According to DFT-r2SCAN, an O atom (bonded to 1 In and 2 Ga; 3.99 Å from the defect) at an O vacancy (charge +2; the missing O was bonded to 2 In and 1 Ga; nearest metals In at 2.2 Å, Ga at 2.3 Å, In at 2.4 Å, In at 3.3 Å and Ga at 3.6 Å) in amorphous InGaZnO4 of low density (5.53 g/cm³) (remark: such values missed their lab check; a learned potential made the glass) has a quadrupole coupling C_Q of ¹⁷O of 5.56 MHz and a field-gradient asymmetry η of 0.28. According to LAK on r2SCAN geometries, an O atom (bonded to 1 Ga and 3 Zn; 2.89 Å from the defect) at interstitial H (charge -1; as a hydroxyl; nearest metals Zn at 2.4 Å, Zn at 2.6 Å, Zn at 2.6 Å, Ga at 2.7 Å and In at 2.7 Å) in amorphous In-Ga-Zn oxide (In:Ga:Zn = 1:1:4) (remark: such values missed their lab check; a learned potential made the glass; the structure isn't a minimum in HSE06; it may ionize in a larger cell; metals trap two of the electrons, and in HSE06 such forms are almost never as stable as charge +1) has a quadrupole coupling C_Q of ¹⁷O of 2.40 MHz. According to HSE06 on r2SCAN geometries, an O atom (bonded to 4 In at 2.19 to 2.29 Å) in amorphous In-Ga-Zn-O (In:Ga:Zn = 4:2:3) (defect-free, quenched sample 1) (remark: such values missed their lab check; a learned potential made the glass) has a quadrupole coupling C_Q of ¹⁷O of 1.98 MHz. At the LAK on r2SCAN geometries level, an O atom (bonded to 2 Ga and 1 Zn at 1.84 to 1.97 Å) (the lower in coupling of 2 such) in amorphous In-Ga-Zn-O (In:Ga:Zn = 1:1:2) (defect-free, quenched sample 5) (remark: such values missed their lab check; a learned potential made the glass) shows a quadrupole coupling C_Q of ¹⁷O of 3.83 MHz. According to HSE06 on r2SCAN geometries, an O atom (bonded to 3 In at 2.04 to 2.16 Å) in amorphous In-Ga-Zn-O (In:Ga:Zn = 3:1:1) (defect-free, quenched sample 3) (remark: such values missed their lab check; a learned potential made the glass) has a quadrupole coupling C_Q of ¹⁷O of 3.13 MHz. At the DFT-r2SCAN level, an O atom (bonded to 3 In and 1 Ga; to 2 In and 1 Ga without the defect; 3.18 Å from the defect) at an O vacancy holding one H (charge +1; as H on metal; the missing O was bonded to 3 In; nearest metals In at 2.1 Å, In at 2.3 Å, In at 2.4 Å, In at 2.9 Å and Zn at 3.2 Å) in amorphous In-Ga-Zn-O (In:Ga:Zn = 10:1:1) (remark: such values missed their lab check; a learned potential made the glass; the sign means little, as η is near 1) shows a quadrupole coupling C_Q of ¹⁷O of -4.31 MHz and a field-gradient asymmetry η of 0.98. According to LAK on r2SCAN geometries, an O atom (bonded to 2 In and 2 Zn; 2.67 Å from the defect) at an O vacancy (charge +2; the missing O was bonded to 4 In; nearest metals In at 2.2 Å, In at 2.5 Å, In at 2.6 Å, In at 2.6 Å and Zn at 2.9 Å) in amorphous In-Zn-O with In:Zn = 1:3 (remark: such values missed their lab check; a learned potential made the glass) has a quadrupole coupling C_Q of ¹⁷O of 3.82 MHz. According to r2SCAN with semicore states, an O atom (bonded to 3 Ga at 1.81 to 2.02 Å) in Ga$_2$O$_3$ in the amorphous state (defect-free, quenched sample 2) (remark: such values missed their lab check; a learned potential made the glass) has a quadrupole coupling C_Q of ¹⁷O of 4.61 MHz.